Calculated properties

Ni2Ga2Ge (P-3m1)
functional: r2SCAN
density: 7.96 g/cm³
energy above competing phases: 50 meV/atom
cohesive energy: 4.07 eV/atom
states at Fermi level: 0.26 per eV per atom

orthorhombic RbAsS6 (Pmn21, no. 31)
functional: r2SCAN+rVV10
density: 2.67 g/cm³
cohesive energy: 3.15 eV/atom

tetragonal chalcocite (Cu2S)
functional: r2SCAN
density: 6.07 g/cm³
energy above competing phases: 24 meV/atom
cohesive energy: 3.77 eV/atom
measured: density 5.93 g/cm³ (tetragonal, quenched high-pressure form, specific gravity); Cu2S (phase not stated): cohesive energy 3.55 eV per atom (heats of formation)

monoclinic CrC16S7F48 (Cm, no. 8)
functional: r2SCAN+rVV10
density: 2.43 g/cm³
energy above competing phases: 569 meV/atom
cohesive energy: 3.85 eV/atom

monoclinic Tl13Sb5O2 (P2/c, no. 13)
functional: r2SCAN+rVV10
density: 9.81 g/cm³
energy above competing phases: 60 meV/atom
cohesive energy: 2.72 eV/atom
states at Fermi level: 0.31 per eV per atom

Sc25Te36 (C2/m)
functional: r2SCAN+rVV10
density: 5.31 g/cm³
energy above competing phases: 35 meV/atom
cohesive energy: 4.62 eV/atom
states at Fermi level: 0.17 per eV per atom

cubic MnO2 (Fd-3m, no. 227)
functional: r2SCAN+U
density: 4.40 g/cm³
energy above competing phases: 67 meV/atom
measured: MnO2 (phase not stated): density 5.03 g/cm³ (synthetic)

cubic Mg2Pt3B (P4332, no. 212)
functional: r2SCAN
density: 12.68 g/cm³
energy above competing phases: 60 meV/atom
cohesive energy: 5.10 eV/atom
states at Fermi level: 0.22 per eV per atom

tetragonal Co15Ru15In2Al28 (P4/mmm, no. 123)
functional: r2SCAN
density: 7.43 g/cm³
energy above competing phases: 25 meV/atom
cohesive energy: 5.10 eV/atom
states at Fermi level: 0.29 per eV per atom

Sc2Ni3Si (P63/mmc)
functional: r2SCAN
density: 5.99 g/cm³
energy above competing phases: -37 meV/atom
cohesive energy: 5.17 eV/atom
states at Fermi level: 0.45 per eV per atom

trigonal Cs3Pa3As2P4 (P-3m1, no. 164)
functional: r2SCAN
density: 5.93 g/cm³
energy above competing phases: 5 meV/atom
cohesive energy: 4.40 eV/atom

monoclinic Gd2IrTe (P21/m, no. 11)
functional: r2SCAN+rVV10
density: 10.02 g/cm³
cohesive energy: 5.82 eV/atom
states at Fermi level: 0.435 per eV per atom

monoclinic NaSbO2 (C2/c, no. 15)
functional: r2SCAN
density: 4.78 g/cm³
energy above competing phases: 15 meV/atom
cohesive energy: 3.93 eV/atom

trigonal Cs2Pd9Pt4Rh2Te30 (P-3, no. 147)
functional: r2SCAN+rVV10
density: 7.33 g/cm³
energy above competing phases: 62 meV/atom
cohesive energy: 3.65 eV/atom
states at Fermi level: 0.32 per eV per atom

α-SrTa2O6
functional: r2SCAN
density: 7.64 g/cm³
energy above competing phases: -30 meV/atom
cohesive energy: 7.16 eV/atom

orthorhombic MgCd2Se3 (Cmc21, no. 36)
functional: r2SCAN+rVV10
density: 4.88 g/cm³
energy above competing phases: 8 meV/atom
cohesive energy: 3.06 eV/atom

β-SrUO4
functional: r2SCAN
density: 7.22 g/cm³
energy above competing phases: 19 meV/atom
cohesive energy: 6.54 eV/atom

W18MoS35 (P3m1)
functional: r2SCAN+rVV10
density: 7.76 g/cm³
energy above competing phases: 73 meV/atom
cohesive energy: 5.73 eV/atom

cubic LaBi3O6 (Ia-3, no. 206)
functional: PBEsol
density: 8.33 g/cm³
energy above competing phases: 65 meV/atom

monoclinic MgIn3As3Te (C2/m, no. 12)
functional: PBEsol
density: 5.14 g/cm³
energy above competing phases: 75 meV/atom
states at Fermi level: 0.13 per eV per atom

monoclinic V3O (C2/m, no. 12)
functional: r2SCAN
density: 6.24 g/cm³
energy above competing phases: 42 meV/atom
cohesive energy: 5.34 eV/atom
states at Fermi level: 0.41 per eV per atom

orthorhombic GeS (Pnma, no. 62)
functional: r2SCAN
density: 3.96 g/cm³
cohesive energy: 3.59 eV/atom
measured: density 4.24 g/cm³ (single crystal, 298 K), cohesive energy 715 kJ/mol (heats of formation)

RuAl2 (Fddd)
functional: r2SCAN
density: 6.24 g/cm³
energy above competing phases: -82 meV/atom
cohesive energy: 5.26 eV/atom
measured: density 6.206 g/cm³ (X-ray)

hexagonal GaCl2F (P63/m, no. 176)
functional: optB86b-vdW
density: 2.47 g/cm³
energy above competing phases: 63 meV/atom

hexagonal Ta2CuAl3 (P63/mmc, no. 194)
functional: r2SCAN
density: 9.43 g/cm³
energy above competing phases: -81 meV/atom
cohesive energy: 5.52 eV/atom
states at Fermi level: 0.17 per eV per atom

Ti2CrCo3Sb3 (Imm2)
functional: PBEsol
density: 7.83 g/cm³
energy above competing phases: 85 meV/atom
states at Fermi level: 0.36 per eV per atom

hexagonal Ti2Mo4ZnGeC4 (P-6m2, no. 187)
functional: r2SCAN
density: 7.65 g/cm³
energy above competing phases: 52 meV/atom
cohesive energy: 6.05 eV/atom
states at Fermi level: 0.53 per eV per atom

2H-VSe2
functional: r2SCAN+D4
density: 5.58 g/cm³

hexagonal Ni2ZrSi (P63/mmc, no. 194)
functional: r2SCAN
density: 7.16 g/cm³
energy above competing phases: 44 meV/atom
cohesive energy: 5.68 eV/atom
states at Fermi level: 0.63 per eV per atom

černýite (Cu2CdSnS4)
functional: r2SCAN+rVV10
density: 4.83 g/cm³
energy above competing phases: 7 meV/atom
cohesive energy: 3.70 eV/atom
measured: density 4.75 g/cm³ (tetragonal, experimental)

orthorhombic HfMnB4 (Cmmm, no. 65)
functional: r2SCAN
density: 8.74 g/cm³
energy above competing phases: 34 meV/atom
cohesive energy: 6.40 eV/atom
states at Fermi level: 0.24 per eV per atom

trigonal Cs6Pb6Ti4Si2O21 (P-31m, no. 162)
functional: r2SCAN
density: 5.47 g/cm³
energy above competing phases: 3 meV/atom
cohesive energy: 5.17 eV/atom